α′-Ag3In [Pm-3m], shear strain of +3.38% between the [001] and [110] directions by DFT-LDA => lowest optical phonon at the zone centre (negative if imaginary) 98.22 cm⁻¹
trigonal CuAlSe2 (copper aluminum diselenide) [P3m1] by rev-vdW-DF2 => lowest optical phonon at the zone centre (negative if imaginary) 41.18 cm⁻¹
trigonal Hf3S4Se2 [P3m1] by MACE-MPA-0+D3(BJ) (machine-learned potential) => lowest optical phonon at the zone centre (negative if imaginary) 16.86 cm⁻¹
BaMgPt2Si [I-4m2] by PET-MAD-S 1.6 (machine-learned potential) => lowest optical phonon at the zone centre (negative if imaginary) 78.28 cm⁻¹
CoSn2I6 [C2/m] by r2SCAN+rVV10 => lowest optical phonon at the zone centre (negative if imaginary) 18.05 cm⁻¹
tetragonal ordered Ga0.5Al0.5P [P-4m2], at a pressure of 4.5 GPa by GGA-PBEsol => lowest optical phonon at the zone centre (negative if imaginary) 105.7 cm⁻¹, mean lattice thermal conductivity at 300 K 50.55 W/(m K), lattice thermal conductivity across the c axis at 300 K 52.95 W/(m K), lattice thermal conductivity along the c axis at 300 K 45.75 W/(m K), mean lattice thermal conductivity at 300 K with a single isotope of each element 51.66 W/(m K)
MnP-type nickel monosilicide, (100) biaxial strain, ε = +1% by PET-OMAD-S (machine-learned potential) => lowest optical phonon at the zone centre (negative if imaginary) 145.6 cm⁻¹
trigonal Ga4P2AsSb [P3m1] by GFN1-xTB (tight binding) => lowest optical phonon at the zone centre (negative if imaginary) 31.00 cm⁻¹
LaCoP [I41md] by HSE (remark: doubtful: a missing or small moment may come from starting with too little spin, or none) => lowest optical phonon at the zone centre (negative if imaginary) 80.17 cm⁻¹
tetragonal HfTiZnIn [P4mm] by PET-OMAD-S (machine-learned potential) => lowest optical phonon at the zone centre (negative if imaginary) 95.67 cm⁻¹
orthorhombic Ca2TaNO3 [Cmcm] by GGA-PBEsol => lowest optical phonon at the zone centre (negative if imaginary) -160.8 cm⁻¹
rhombohedral MgPb3SnS5 [R3m], ε_[0001] = -1.2%, uniaxial by GGA-PBEsol => lowest optical phonon at the zone centre (negative if imaginary) 36.26 cm⁻¹
monoclinic Sr2CrNbO6 [C2/m] by GGA-PBEsol (remark: not the ground state) => lowest optical phonon at the zone centre (negative if imaginary) 40.54 cm⁻¹
orthorhombic HfAl5 [Cmmm], ε_[001] = -1%, uniaxial by PET-OMat-S (machine-learned potential) => lowest optical phonon at the zone centre (negative if imaginary) 148.2 cm⁻¹
cubic NaSrAlH6 [F-43m], shear strain of +3% between the [001] and [110] directions by GGA-PBEsol => lowest optical phonon at the zone centre (negative if imaginary) 116.8 cm⁻¹, mean electronic relative permittivity 4.137, long-wavelength refractive index (mean over directions) 2.034
orthorhombic CdMg3TeSSe2 [Amm2] by SevenNet-0 (machine-learned potential) => lowest optical phonon at the zone centre (negative if imaginary) 42.23 cm⁻¹